Calculated properties

At the GLLB-SC level, hexagonal LiI (under biaxial strain of -0.75% in the (0001) plane) shows an average electron effective mass of 0.36 m_e. At the PBEsol level, GeSi2O6 (C222, No. 21) (under uniaxial strain of +1.5% in the [010] direction, other dimensions fixed) shows an average electron effective mass of 0.53 m_e. According to PBE, Cu2InAlO4 (C2/m, No. 12) (+0.5% axial strain in the [100] direction) has an average electron effective mass of 0.52 m_e. According to vdW-DF-cx, ordered Al0.25Ga0.75N (Pc, No. 7) has an average electron effective mass of 0.20 m_e.